We ran PBEsol on HSE06 geometries on the Ti_Hf–Nᵢ center in monoclinic HfO₂ [P2₁/c] (charge +2, spin 1/2, about C1 symmetry, nucleus: Hf with 7 O at 2.03 to 2.29 Å and 1 N at 2.93 Å, 2.93 Å from the atom with the most spin) (remark: the isotropic part lacks core polarization) and found that its isotropic hyperfine coupling constant of ¹⁷⁷Hf is 25.1 MHz and its axial part (A∥ − A_iso)/2 of the ¹⁷⁷Hf hyperfine tensor is 1.79 MHz.
When the F_O–Ti_Hf center in ordered Hf₀.₅Zr₀.₅O₂ [Pc] (polar orthorhombic phase, Hf and Zr in alternate (001) planes, charge 0, spin 1/2, on the O site with 2 Hf and 1 Zr at a mean 2.11 Å, about C1 symmetry, nucleus: Hf with 7 O at 2.02 to 2.29 Å, 3.72 Å from the atom with the most spin) is calculated with DD-PBE0 on HSE06 geometries (remark: hardly checked against measurements for such a metal; the isotropic part lacks core polarization), the isotropic hyperfine coupling constant of ¹⁷⁷Hf is -0.91 MHz and the axial part (A∥ − A_iso)/2 of the ¹⁷⁷Hf hyperfine tensor is -0.12 MHz.